DFT results

Calculations on monoclinic Co2Ni2GeSi3 (space group Pm, No. 6) with SevenNet-0 (machine-learned potential) yield a Voigt–Reuss–Hill shear modulus of 44.12 GPa and an isotropic Young's modulus in the Voigt–Reuss–Hill (VRH) scheme of 121.9 GPa.
Calculations on TiNbCuRuAl4 (space group P-4m2) (2 + 2 superlattice) with PET-OMAD-S (machine-learned potential) yield a Voigt–Reuss–Hill shear modulus of 32.18 GPa, an isotropic Young's modulus in the Voigt–Reuss–Hill (VRH) scheme of 89.41 GPa, a C11 of 165.4 GPa, a C12 of 154.1 GPa, a C13 of 100.2 GPa and a C33 of 175.7 GPa.
Calculations on tetragonal Th2N2BrCl (space group P4mm, No. 99) (1 + 1 superlattice) with PET-MAD-S 1.6 (machine-learned potential) yield a Voigt–Reuss–Hill shear modulus of 40.36 GPa, an isotropic Young's modulus in the Voigt–Reuss–Hill (VRH) scheme of 99.88 GPa, a largest normal-mode wavenumber at the simulation cell's Brillouin-zone center of 578.1 1/cm, a ν_VRH of 0.237, a longitudinal acoustic velocity (polycrystalline average) of 3.790 km/s and a transverse elastic wave velocity in the polycrystal of 2.224 km/s.
Calculations on orthorhombic HfZrNb2N4 (space group Pmc21, No. 26) (2 + 2 superlattice) with PET-OMat-S (machine-learned potential) yield a Voigt–Reuss–Hill shear modulus of 145.5 GPa, an isotropic Young's modulus in the Voigt–Reuss–Hill (VRH) scheme of 372.0 GPa, a ν_VRH of 0.278, a longitudinal acoustic velocity (polycrystalline average) of 7.118 km/s, a transverse elastic wave velocity in the polycrystal of 3.945 km/s and a Debye temperature Θ_D from the average sound velocity of 582.1 K.